{"formula": "InGa2N2As", "sg": "P3m1", "xc": "r²SCAN", "a [Å]": 3.567, "length of lattice vector c [Å]": 8.851}